First-principles data

Q: What does r²SCAN ΔSCF give for a Zn atom (neighbours O at 1.92, 1.93, 2.06 and 2.18 Å; nearest metal Zn at 2.86 Å; 2.28 Å from the defect) at an O vacancy (charge +2; the missing O was bonded to 1 In, 1 Ga and 2 Zn; nearest metals Zn at 2.1 Å, In at 2.2 Å, Zn at 2.3 Å, Ga at 2.6 Å and Ga at 3.6 Å) in a-InGaZnO4 cooled at a rate of 3 × 10¹² K/s (remark: not checked against measurements; a learned potential made the glass; includes a lasting rearrangement of the glass; without the cell's charged background, about 0.2 eV higher per unit of positive charge)?
A: The core-level Zn 2p binding-energy shift (relative to its element's mean in the defect-free film) is 0.59 eV.